Calculated properties

[r2SCAN] Sm2SCl4(100) slab (C2/c, no. 15), Cl termination above Sm: surface relaxation Δz of the outer Cl atoms (relative to the slab center, outward positive) = 0.08 Å
[r2SCAN+rVV10] calcium arsenide (Ca3As2) (P-3m1, no. 164), (10-10) face, half a layer of Ca termination above CaAs: surface relaxation Δz of the outer Ca atoms (relative to the slab center, outward positive) = -0.59 Å
[r2SCAN+rVV10] potassium hexachlororuthenate(IV) (K2RuCl6) (C2/m, no. 12), (001) face, KCl2 termination above Cl: surface relaxation Δz of the outer K atoms (relative to the slab center, outward positive) = -0.20 Å, surface relaxation Δz of the outer Cl atoms (relative to the slab center, outward positive) = -0.04 Å
[r2SCAN] W2Ga5 (P4/mbm), (201) surface, ending in half a plane of Ga over WGa: surface relaxation Δz of the outer Ga atoms (relative to the slab center, outward positive) = -0.04 Å
[r2SCAN] BeHgSe2(101) slab (I-42d, no. 122), half a layer of Se termination above Hg: surface relaxation Δz of the outer Se atoms (relative to the slab center, outward positive) = 0.06 Å
[r2SCAN] La3Si2(001) slab (P4/mbm, no. 127), half a layer of La termination above LaSi2: surface relaxation Δz of the outer La atoms (relative to the slab center, outward positive) = -0.28 Å
[r2SCAN] NiZr2P(100) slab (P21/m, no. 11), P termination above Zr: surface relaxation Δz of the outer P atoms (relative to the slab center, outward positive) = -0.11 Å
[r2SCAN] Mo2Sr5N7(111) slab (P-1, no. 2), Sr termination above Sr and N (remark: The ionisation energy lies outside the usual range, so it may be wrong): surface relaxation Δz of the outer Sr atoms (relative to the slab center, outward positive) = -0.49 Å
[r2SCAN] ThSiSe(101) slab (I4/mmm, no. 139), half a layer of Si termination above Se: surface relaxation Δz of the outer Si atoms (relative to the slab center, outward positive) = -0.32 Å
[r2SCAN+rVV10] YbPo(100) slab (Fm-3m, no. 225), YbPo termination above YbPo: surface relaxation Δz of the outer Po atoms (relative to the slab center, outward positive) = 0.14 Å, surface relaxation Δz of the outer Yb atoms (relative to the slab center, outward positive) = -0.14 Å
[r2SCAN] GaPtAgO4(110) slab (Imma, no. 74), half a layer of Ag termination above 2 O: surface relaxation Δz of the outer Ag atoms (relative to the slab center, outward positive) = -0.34 Å
[r2SCAN] PtMg2Ba(001) slab (Cmcm, no. 63), Mg termination above BaPt: surface relaxation Δz of the outer Mg atoms (relative to the slab center, outward positive) = -0.11 Å
[r2SCAN] Ti2Sc2O7(111) slab (C2/m, no. 12), O termination above O and Sc: surface relaxation Δz of the outer O atoms (relative to the slab center, outward positive) = -0.07 Å
[r2SCAN] In3SeS3(100) slab (I-43m, no. 217), In3SeS2 termination above S: surface relaxation Δz of the outer Se atoms (relative to the slab center, outward positive) = 0.79 Å, surface relaxation Δz of the outer S atoms (relative to the slab center, outward positive) = 0.02 Å
[r2SCAN] Ba2LaBiO6 (C2/m), (001) surface, ending in half a plane of La over O: surface relaxation Δz of the outer La atoms (relative to the slab center, outward positive) = -0.18 Å
[r2SCAN+U] CaMoF6 (R-3), (0001) surface, ending in half a plane of Ca over 3 F: surface relaxation Δz of the outer Ca atoms (relative to the slab center, outward positive) = -2.19 Å